Formula  System  Functional  Remark  Result
vacuum-separated HfO2 (011) slab containing 4 cation planes and constructed from the non-centrosymmetric orthorhombic structure (space group Pca2_1)  polar axis along c, 3 H2O adsorbed on each surface and 1 H⁺ transferred from the positive to the negative surface per 37 Å² cell  one-shot HSE06 on r2SCAN+rVV10 orbitals and geometries  not checked against measurements; some molecules are loosely bound and turn easily; sensitive to the arrangement of H; the k-mesh can miss a band edge  ionization potential (IP) on the positive-polarization side 7.31 eV; IP (P⁻ surface) 7.45 eV; EA of the positively polarized surface 1.04 eV; electron affinity χ of the negatively poled surface 1.18 eV; calculated E_gap (counting any surface states) 6.27 eV
M-phase (P21/c) HfO2 (-111) film with 6 layers of metal ions and vacuum on both sides  adsorbate-free, 2 Sm substituted for Hf and 1 O removed per 44 Å² cell, Sm at surface cation sites  one-shot HSE06 on r2SCAN+rVV10 orbitals and geometries  not checked against measurements; the k-mesh can miss a band edge; 4f levels left out  ionisation potential of the dopant-side surface 6.30 eV; ionization energy at the surface far from the dopants 7.60 eV; electron affinity of the surface near the dopants 1.41 eV; electron affinity of the far surface 2.70 eV; calculated E_gap (counting any surface states) 4.89 eV
a free-standing (001) film of 2 cation layers cut from tetragonal (P42/nmc) Hf0.5Zr0.5O2  indexed on a 3.6 × 3.6 × 5.2 Å cell, Hf and Zr in alternate planes, bare, held to its symmetry  HSE06 on r2SCAN+rVV10 geometries  not checked against measurements; keeps its phase only while its symmetry is held; the k-mesh can miss a band edge  mean IE of the two faces 8.28 eV; χ (mean of both faces) 2.84 eV; calculated E_gap (counting any surface states) 5.44 eV
vacuum-separated ZrO2 (110) slab containing 8 cation planes and constructed from the non-centrosymmetric orthorhombic structure (space group Pca2_1)  polar direction c, strained +3% along both in-plane directions, no surface passivation  one-shot HSE06 on r2SCAN+rVV10 orbitals and geometries  this method missed its lab check; the k-mesh can miss a band edge  bulk-referenced ionization potential (average of the two surfaces) 6.88 eV
isolated MgO(100) slab of 6 cation planes built from the B1 (Fm-3m) phase  no adsorbates  HSE06 on r2SCAN+rVV10 geometries  this method missed its lab check; the k-mesh can miss a band edge  bulk-referenced ionization potential (average of the two surfaces) 6.07 eV
a free-standing (110) film of 6 cation layers cut from rutile (P42/mnm) TiO2  2×1 cell, bare  one-shot HSE06 on r2SCAN+rVV10 orbitals and geometries  not checked against measurements; the k-mesh can miss a band edge  mean IE of the two faces 8.31 eV
unsupported (110) thin film of fluorite-structured CeO2 (Fm-3m) with 8 cation layers  adsorbate density 6 H2O/42 Å² on each face  r2SCAN+rVV10  the same calculation in HSE06 missed its lab check; some molecules are loosely bound and turn easily; sensitive to the arrangement of H; the k-mesh can miss a band edge  bulk-referenced ionization potential (average of the two surfaces) 7.04 eV
a free-standing (001) film of 6 cation layers cut from β (C2/m) Ga2O3  indexed on a 12.2 × 3.0 × 5.8 Å cell, at +2% biaxial strain, bare  r2SCAN+rVV10  the same calculation in HSE06 missed its lab check; the k-mesh can miss a band edge  bulk-referenced ionization potential (average of the two surfaces) 9.29 eV